Simulation summary

1. Mg4IrCu2 (R-3m): MACE-MPA-0 (machine-learned potential) volume 17 Å³/atom
2. Pt7In3 (P-1), Au on the Pt site (site 1 of 4), 1 out of 21: optPBE-vdW density of states within about 0.4 eV of the Fermi level 0.497 states/eV per atom
3. Sc6Zn6Sn2Si (C2/m): PET-OMat-S (machine-learned potential) transverse speed of sound in a polycrystal 2.807 km/s, elastic Debye temperature 349.6 K
4. orthorhombic BaTiO3: revPBE0 calculated widest gap near the Fermi level 4.526 eV, calculated gap between filled and empty levels 4.526 eV [measured: BaTiO3 (tetragonal, P4mm): band gap = 3.2 eV]